{"formula": "bulk BAs (F-43m) in which 1.56% of the arsenic sites are occupied by sulfur (impurity density 5.7×10²⁰ cm⁻³)", "case": "regularly spaced neutral dopants, constrained to the pristine r2SCAN cell, no SO coupling", "xc": "TASK on r2SCAN geometries", "remark": "not checked against measurements", "Fermi level above the conduction band edge (undoped host with as many electrons in rigid bands) [eV]": 0.205, "density of states at the Fermi level (undoped host with as many electrons in rigid bands) [per eV per cm³]": 4.4e+21}